Calculated properties

Mg<sub>2</sub>Ge<sub>2</sub>As<sub>3</sub>P (C2) by LAK => m<sub>e</sub>* 0.14 mₑ
MoPt2-type VPt<sub>2</sub>, (010) surface plane, 9.4 Å film by GGA-PBE => calculated E<sub>g</sub> 0.00 eV
TaNbO<sub>5</sub> (Pm), oxygen-site nitrogen (NO) (next to 2 Ta), 1 in 20 by vdW-DF2 (remark: doubtful: it includes the strain energy of another functional's geometry) => substitutional energy 4.84 eV
Zr2Sn2S7Se (Cm), neutral Sn interstitial, 24-atom cell, from the pure elements by r²SCAN => defect formation enthalpy ΔH<sub>f</sub> -0.26 eV
CoPdNi<sub>4</sub>Si<sub>12</sub> (Cmmm) by LDA (remark: doubtful: it includes the strain energy of another functional's geometry) => alloy formation enthalpy from the I4/mmm parent compounds CoNi<sub>2</sub>Si<sub>6</sub> and PdNi<sub>2</sub>Si<sub>6</sub> 6.989 meV per atom
Y<sub>3</sub>Sc<sub>2</sub>InN<sub>6</sub> (P2/m), neutral yttrium vacancy defect (VY) (site 1 of 2), 24-atom cell, from the pure elements by PET-OMat-S (machine-learned potential) => defect formation enthalpy ΔH<sub>f</sub> 8.64 eV
W<sub>3</sub>MoS<sub>2</sub>Se<sub>6</sub> (P3m1), selenium-site arsenic (AsSe) (site 3 of 6), 4.17% As by PBE+D3(BJ) => lattice parameter a 3.250 Å, c 25.09 Å, average nearest-neighbor distance at the 3-coordinate dopant site 2.536 Å, volumetric strain based on volume per atom -0.344 %
MnVO<sub>4</sub> (P2<sub>1</sub>/c), (001) surface plane, 4.9 Å film by GGA-PBE => max. atomic spin moment m<sub>s</sub> 3.510 Bohr magnetons